DFT results

* Y4Mn5ZrO15 (space group P1, triclinic): r2SCAN+U electron density of states mass 4.5 m_e, effective density of conduction states at 300 K 2.4e+20 per cm³, distance to the next conduction band of its spin 0.04 eV, hole mass 6.1 m_e, hole density of states mass 4.7 m_e, effective density of valence states at 300 K 2.5e+20 per cm³
* Sr6Co5O15 (space group C2, monoclinic): r2SCAN+U electron density of states mass 9.3 m_e, effective density of conduction states at 300 K 7.1e+20 per cm³, distance to the next conduction band of its spin 0.02 eV, distance to the conduction bottom of the other spin 0.38 eV, hole mass 28 m_e, hole density of states mass 15 m_e
* NaNbN2 (space group R-3m, rhombohedral): r2SCAN meta-GGA electron density of states mass 1.6 m_e, effective density of conduction states at 300 K 5.1e+19 per cm³, distance to the next conduction band 2.16 eV, hole mass 0.40 m_e, hole density of states mass 1.4 m_e, effective density of valence states at 300 K 4.3e+19 per cm³
* ordered Hf0.5Zr0.5O2 (space group I4_1md, tetragonal): r2SCAN meta-GGA electron density of states mass 1.1 m_e, effective density of conduction states at 300 K 2.7e+19 per cm³, distance to the next conduction band 0.15 eV, hole mass 2.0 m_e, hole density of states mass 9.8 m_e, effective density of valence states at 300 K 7.7e+20 per cm³
* TlBa2TaO6 (space group I4/m, tetragonal): r2SCAN meta-GGA electron density of states mass 0.57 m_e, effective density of conduction states at 300 K 1.1e+19 per cm³, distance to the next conduction band 2.01 eV, hole mass 0.91 m_e, hole density of states mass 9.6 m_e, effective density of valence states at 300 K 7.4e+20 per cm³
* C9H9N3O2S2 (space group P-1, triclinic): r2SCAN+rVV10 electron density of states mass 2.7 m_e, effective density of conduction states at 300 K 1.1e+20 per cm³, distance to the next conduction band 0.24 eV, hole mass 5.1 m_e, hole density of states mass 4.8 m_e, effective density of valence states at 300 K 2.7e+20 per cm³
* C26H24CdF2N8O10 (space group P-1, triclinic): r2SCAN+rVV10 electron density of states mass 11 m_e, effective density of conduction states at 300 K 8.7e+20 per cm³, distance to the next conduction band 0.06 eV, hole mass 6.2 m_e, hole density of states mass 7.7 m_e, effective density of valence states at 300 K 5.4e+20 per cm³
* pyrochlore Hg2Nb2O7: r2SCAN meta-GGA electron density of states mass 0.26 m_e, effective density of conduction states at 300 K 3.3e+18 per cm³, distance to the next conduction band 2.45 eV, hole mass 1.4 m_e, hole density of states mass 11 m_e, effective density of valence states at 300 K 8.9e+20 per cm³
* TiAuGa (space group F-43m): r2SCAN meta-GGA electron density of states mass 2.0 m_e, effective density of conduction states at 300 K 7e+19 per cm³, distance to the next conduction band 0.27 eV, hole mass 1.7 m_e, hole density of states mass 7.0 m_e, effective density of valence states at 300 K 4.6e+20 per cm³
* NaCuInBr6 (space group C2, monoclinic): r2SCAN+rVV10 electron density of states mass 7.8 m_e, effective density of conduction states at 300 K 5.5e+20 per cm³, distance to the next conduction band of its spin 2.05 eV, hole mass 6.4 m_e, hole density of states mass 5.6 m_e, effective density of valence states at 300 K 3.3e+20 per cm³
* BaCa2MgTe4 (space group Cmcm, orthorhombic): r2SCAN+rVV10 electron density of states mass 0.43 m_e, effective density of conduction states at 300 K 7.1e+18 per cm³, distance to the next conduction band 0.26 eV, hole mass 0.62 m_e, hole density of states mass 0.78 m_e, effective density of valence states at 300 K 1.7e+19 per cm³
* Li2AgPbF8 (space group Cmmm, orthorhombic): r2SCAN meta-GGA electron density of states mass 23 m_e, effective density of conduction states at 300 K 2.8e+21 per cm³, distance to the next conduction band of its spin 0.91 eV, hole mass 6.7 m_e, hole density of states mass 16 m_e, effective density of valence states at 300 K 1.5e+21 per cm³
* RbBiNb2O7 (space group Pmc21): r2SCAN meta-GGA electron density of states mass 2.5 m_e, effective density of conduction states at 300 K 9.9e+19 per cm³, distance to the next conduction band 0.00 eV, hole mass 8.2 m_e, hole density of states mass 11 m_e, effective density of valence states at 300 K 9.7e+20 per cm³
* Be4WO7 (space group F-43m, cubic): r2SCAN meta-GGA electron density of states mass 5.1 m_e, effective density of conduction states at 300 K 2.9e+20 per cm³, distance to the next conduction band 0.00 eV, hole mass 2.8 m_e, hole density of states mass 6.5 m_e, effective density of valence states at 300 K 4.1e+20 per cm³
* Cs2NiCdH6 (space group Fm-3m, cubic): r2SCAN meta-GGA electron density of states mass 8.2 m_e, effective density of conduction states at 300 K 5.9e+20 per cm³, distance to the next conduction band 0.00 eV, hole mass 0.40 m_e, hole density of states mass 1.2 m_e, effective density of valence states at 300 K 3.3e+19 per cm³
* SrCu2F11 (space group I4/mcm): r2SCAN meta-GGA electron density of states mass 11 m_e, effective density of conduction states at 300 K 8.8e+20 per cm³, distance to the next conduction band of its spin 0.38 eV, hole mass 4.9 m_e, hole density of states mass 16 m_e, effective density of valence states at 300 K 1.7e+21 per cm³
* Mn3Cr(PO4)4 (space group Pm): r2SCAN+U electron density of states mass 4.0 m_e, effective density of conduction states at 300 K 2e+20 per cm³, distance to the next conduction band of its spin 0.22 eV, distance to the conduction bottom of the other spin 0.26 eV, hole mass 2.5 m_e, hole density of states mass 5.8 m_e
* K2MgBe2Se4 (space group C2/m): r2SCAN meta-GGA electron density of states mass 0.83 m_e, effective density of conduction states at 300 K 1.9e+19 per cm³, distance to the next conduction band 0.12 eV, hole mass 0.84 m_e, hole density of states mass 2.5 m_e, effective density of valence states at 300 K 1e+20 per cm³
* Tl2PbRh2O6 (space group C2/m, monoclinic): r2SCAN meta-GGA electron density of states mass 0.89 m_e, effective density of conduction states at 300 K 2.1e+19 per cm³, distance to the next conduction band 0.97 eV, hole mass 2.0 m_e, hole density of states mass 6.1 m_e, effective density of valence states at 300 K 3.8e+20 per cm³
* löllingite-type ruthenium diarsenide: r2SCAN meta-GGA electron density of states mass 1.5 m_e, effective density of conduction states at 300 K 4.5e+19 per cm³, distance to the next conduction band 0.30 eV, hole mass 0.39 m_e, hole density of states mass 1.1 m_e, effective density of valence states at 300 K 2.8e+19 per cm³
* h-boron nitride: r2SCAN+rVV10 electron density of states mass 0.90 m_e, effective density of conduction states at 300 K 2.1e+19 per cm³, distance to the next conduction band 2.32 eV, hole mass 1.3 m_e, hole density of states mass 6.4 m_e, effective density of valence states at 300 K 4.1e+20 per cm³
* CaAl2Br8 (space group C2/m, monoclinic): r2SCAN+rVV10 electron density of states mass 0.46 m_e, effective density of conduction states at 300 K 7.9e+18 per cm³, distance to the next conduction band 0.71 eV, hole mass 5.1 m_e, hole density of states mass 5.1 m_e, effective density of valence states at 300 K 2.9e+20 per cm³
* sodium astatide (space group Fm-3m, cubic): r2SCAN+rVV10 electron density of states mass 0.21 m_e, effective density of conduction states at 300 K 2.4e+18 per cm³, distance to the next conduction band 4.71 eV, hole mass 1.5 m_e, hole density of states mass 4.4 m_e, effective density of valence states at 300 K 2.3e+20 per cm³
* CaEuAl3O7 (space group P2_1, monoclinic): r2SCAN meta-GGA electron density of states mass 13 m_e, effective density of conduction states at 300 K 1.2e+21 per cm³, distance to the next conduction band of its spin 0.00 eV, distance to the conduction bottom of the other spin 3.91 eV, hole mass 11 m_e, hole density of states mass 7.4 m_e
* K2NaIrCl6 (space group I4/m, tetragonal): r2SCAN+rVV10 electron density of states mass 1.1 m_e, effective density of conduction states at 300 K 2.9e+19 per cm³, distance to the next conduction band 0.57 eV, hole mass 3.9 m_e, hole density of states mass 9.0 m_e, effective density of valence states at 300 K 6.8e+20 per cm³
* PbHF3 (space group P21/m): r2SCAN meta-GGA electron density of states mass 1.6 m_e, effective density of conduction states at 300 K 5e+19 per cm³, distance to the next conduction band 0.13 eV, hole mass 2.1 m_e, hole density of states mass 3.5 m_e, effective density of valence states at 300 K 1.7e+20 per cm³
* PbU4O12 (space group C2/m): r2SCAN+U electron density of states mass 30 m_e, effective density of conduction states at 300 K 4.2e+21 per cm³, distance to the next conduction band of its spin 0.00 eV, hole density of states mass 35 m_e, effective density of valence states at 300 K 5.2e+21 per cm³, distance to the next valence band of its spin 0.91 eV
* C26H26Br2O2P2 (space group P-1, triclinic): r2SCAN+rVV10 electron density of states mass 5.4 m_e, effective density of conduction states at 300 K 3.2e+20 per cm³, distance to the next conduction band 0.00 eV, hole density of states mass 18 m_e, effective density of valence states at 300 K 1.9e+21 per cm³, distance to the next valence band 0.04 eV
* NaRuCl6 (space group R-3m): r2SCAN+rVV10 electron density of states mass 4.3 m_e, effective density of conduction states at 300 K 2.2e+20 per cm³, distance to the next conduction band of its spin 0.07 eV, hole mass 3.6 m_e, hole density of states mass 3.0 m_e, effective density of valence states at 300 K 1.3e+20 per cm³
* Cs2PuCl4F2 (space group C2/m): r2SCAN+rVV10 electron density of states mass 16 m_e, effective density of conduction states at 300 K 1.6e+21 per cm³, distance to the next conduction band of its spin 0.12 eV, distance to the conduction bottom of the other spin 1.23 eV, hole mass 13 m_e, hole density of states mass 13 m_e
* K2CaMgBi2 (space group P-4m2, tetragonal): r2SCAN+rVV10 electron density of states mass 0.13 m_e, effective density of conduction states at 300 K 1.2e+18 per cm³, distance to the next conduction band 0.90 eV, hole mass 1.5 m_e, hole density of states mass 9.5 m_e, effective density of valence states at 300 K 7.3e+20 per cm³
* Ba2WS5 (space group I4mm, tetragonal): r2SCAN+rVV10 electron density of states mass 1.0 m_e, effective density of conduction states at 300 K 2.6e+19 per cm³, distance to the next conduction band 1.28 eV, hole mass 0.83 m_e, hole density of states mass 0.98 m_e, effective density of valence states at 300 K 2.4e+19 per cm³